Crystal, Space group, Case, Method, Remark, Result
La2AgBi, P4/mmm, "neutral Ag-on-La antisite, 32-atom cell", GGA-PBEsol, -, N(E) within ~0.4 eV of E_F 0.826 states/eV per atom
cesium lead tribromide, #63, -, HSE12, -, calculated band gap 3.9 eV
Zr3RhCo2Ga3, #189, "(10-10)-oriented surface, film thickness 12.0 Å", PET-OMat-S (machine-learned potential), -, surface energy γ 1.9 J/m^2
zinc-blende GaSb, F-43m, "Ag substituting for Ga, 12.5% Ag", DD-RSH-CAM, "doubtful: the moment doesn't fit the electron count, so bands are partly filled on this k-mesh", calculated energy separation between the highest filled and lowest empty states 0.000 eV; total spin moment m_s of the cell 0.750 μB; highest spin moment of any atom 0.123 μB
PtAuAgZn, #99, "Fe_Pt center, 1 of 8 replaced", r²SCAN+rVV10, -, ΔE_sub 1.2 eV
HfPd2P2, #164, "Va_Pd⁰ center, supercell of 30 atoms", MVS, -, N(E) within ~0.4 eV of E_F 0.556 states/eV per atom
NiCuAl4, #164, "Va_Al⁰ center (12-fold site), 24-atom cell, μ_i = μ_i(pure element)", rVV10, doubtful: it includes the strain energy of another functional's geometry, formation energy 1.0 eV
ordered NiSe0.5S1.5, #164, "2D sheet, 1 ML", rVV10, -, formation enthalpy -0.2 eV/atom
Mn2HfWO8, #65, "(010)-oriented surface, film thickness 10.5 Å", HSEsol, not the ground state, calculated band gap 2.4 eV
ordered Sr1.5Ca1.5Ga2P4, #5, -, r²SCAN+D3(BJ), doubtful: it includes the strain energy of another functional's geometry, formation energy referenced to the C2/c phases of Sr3Ga2P4 and Ca3Ga2P4 8.63 meV atom⁻¹
YPd6Al, #123, "Va_Y⁰ center, 32-atom cell, μ_i = μ_i(pure element)", PET-OMat-S (machine-learned potential), -, formation energy 5.0 eV
Mn5Ga6, #71, -, r²SCAN+rVV10, doubtful: it includes the strain energy of another functional's geometry, formation enthalpy -0.2 eV/atom